Calculated properties

[r²SCAN] CsGaO2 [Imma]: ρ = 4.62 g/cm^3, atomization energy per atom = 4.27 eV/atom
[LDA] CsCl-type LuAu: ρ = 15.18 g/cm^3, density of states at the Fermi energy = 0.46 per eV per atom
[r²SCAN] CaPdCu2Zn2 [Amm2]: ρ = 6.90 g/cm^3, energy relative to competing phases = 9 meV/atom, atomization energy per atom = 3.19 eV/atom, density of states at the Fermi energy = 0.38 per eV per atom
[optB86b-vdW] AgMgInI6 [R3]: ρ = 5.32 g/cm^3, energy relative to competing phases = -1 meV/atom
[r²SCAN] K2TiO3 (potassium metatitanate) [Cmc2_1]: ρ = 2.53 g/cm^3, atomization energy per atom = 5.11 eV/atom; vs observed: K2TiO3 (orthorhombic, Cmcm): density 3.1 g/cm³ (298 K)
[optB86b-vdW] TaO2I [Cmcm]: ρ = 7.35 g/cm^3
[r²SCAN] TlAgSb2Te4 [R-3m]: ρ = 7.09 g/cm^3, atomization energy per atom = 2.56 eV/atom
[r²SCAN+D4] Li2AuTiN3 [C2/m]: ρ = 6.37 g/cm^3, energy relative to competing phases = 81 meV/atom, density of states at the Fermi energy = 0.21 per eV per atom
[r²SCAN+rVV10] Hg4SiSe6 [Cc]: ρ = 7.49 g/cm^3, energy relative to competing phases = 6 meV/atom, atomization energy per atom = 2.50 eV/atom
[r²SCAN+rVV10] Be10P2Se7 [P3m1]: ρ = 3.81 g/cm^3, energy relative to competing phases = 39 meV/atom, atomization energy per atom = 4.16 eV/atom
[r²SCAN+rVV10] SrNH (strontium imide) [Pnma]: ρ = 4.17 g/cm^3, energy relative to competing phases = -130 meV/atom, atomization energy per atom = 3.90 eV/atom
[r²SCAN+rVV10] KTe (dipotassium ditelluride) [Cmcm]: ρ = 3.35 g/cm^3, energy relative to competing phases = 30 meV/atom, atomization energy per atom = 2.70 eV/atom, density of states at the Fermi energy = 0.28 per eV per atom
[r²SCAN+rVV10] Lu4GeC2Sb [P-6m2]: ρ = 9.87 g/cm^3, energy relative to competing phases = 60 meV/atom, atomization energy per atom = 5.86 eV/atom, density of states at the Fermi energy = 0.21 per eV per atom
[r²SCAN] RbSnAs [P6_3mc]: ρ = 4.58 g/cm^3, energy relative to competing phases = -23 meV/atom, atomization energy per atom = 2.77 eV/atom
[r²SCAN] Cu2ZnHfTe4 [P-42m]: ρ = 6.51 g/cm^3, energy relative to competing phases = 35 meV/atom, atomization energy per atom = 3.61 eV/atom
[r²SCAN+rVV10] NbSeS3 [P1]: ρ = 3.96 g/cm^3, energy relative to competing phases = 66 meV/atom, atomization energy per atom = 4.45 eV/atom
[r²SCAN+rVV10] Cd3In [Pm-3m]: ρ = 8.47 g/cm^3, energy relative to competing phases = 26 meV/atom, atomization energy per atom = 1.63 eV/atom, density of states at the Fermi energy = 0.30 per eV per atom
[r²SCAN+rVV10] TeO2 [P21]: ρ = 5.80 g/cm^3, energy relative to competing phases = 25 meV/atom, atomization energy per atom = 3.83 eV/atom; vs observed: TeO2 (P41212): cohesive energy 241.8 kcal/mol; TeO2 (paratellurite, P41212): density 5.9 g/cm³ (single crystal, 293 K)
[r²SCAN+rVV10] IrTeCl [C2/m]: ρ = 8.32 g/cm^3, atomization energy per atom = 4.26 eV/atom
[r²SCAN] BaUO2Br6 [P2_1]: ρ = 4.33 g/cm^3, energy relative to competing phases = 11 meV/atom, atomization energy per atom = 4.06 eV/atom
[r²SCAN] CsYHg4 [P6/mmm]: ρ = 8.95 g/cm^3, energy relative to competing phases = 30 meV/atom, atomization energy per atom = 1.48 eV/atom, density of states at the Fermi energy = 0.51 per eV per atom
[r²SCAN] LiCu2S2 [P-4m2]: ρ = 3.89 g/cm^3, energy relative to competing phases = 41 meV/atom, density of states at the Fermi energy = 0.57 per eV per atom
[r²SCAN+rVV10] CaI3(SCN) [P-1]: ρ = 3.59 g/cm^3, energy relative to competing phases = 168 meV/atom, atomization energy per atom = 3.80 eV/atom
[r²SCAN] CdZn(CO3)2 [P-1]: ρ = 4.76 g/cm^3, energy relative to competing phases = 13 meV/atom, atomization energy per atom = 5.01 eV/atom
[r²SCAN+rVV10] NbO2(ClO2) [Cc]: ρ = 3.61 g/cm^3, energy relative to competing phases = 250 meV/atom, atomization energy per atom = 4.76 eV/atom
[r²SCAN+rVV10] Sr3Ge2O3Te3 [R3m]: ρ = 5.20 g/cm^3, energy relative to competing phases = -13 meV/atom, atomization energy per atom = 4.67 eV/atom
[r²SCAN] Rh4Be7 [P-6m2]: ρ = 7.02 g/cm^3, atomization energy per atom = 4.88 eV/atom, density of states at the Fermi energy = 0.179 per eV per atom
[r²SCAN] NaRh2P2 [Amm2]: ρ = 5.16 g/cm^3, energy relative to competing phases = 31 meV/atom, atomization energy per atom = 4.49 eV/atom, density of states at the Fermi energy = 0.27 per eV per atom
[r²SCAN+rVV10] LaSbS [P4/nmm]: ρ = 6.16 g/cm^3, energy relative to competing phases = -89 meV/atom, atomization energy per atom = 5.21 eV/atom, density of states at the Fermi energy = 0.09 per eV per atom
[r²SCAN] Li9Cu5Si5 [I-4]: ρ = 3.62 g/cm^3, energy relative to competing phases = 27 meV/atom, atomization energy per atom = 3.25 eV/atom, density of states at the Fermi energy = 0.28 per eV per atom
[r²SCAN] Pd2HgZn [I4/mmm]: ρ = 12.57 g/cm^3, energy relative to competing phases = 61 meV/atom, atomization energy per atom = 2.89 eV/atom, density of states at the Fermi energy = 0.22 per eV per atom
[r²SCAN] NbNiAl [F-43m]: ρ = 6.25 g/cm^3, energy relative to competing phases = 95 meV/atom, atomization energy per atom = 5.30 eV/atom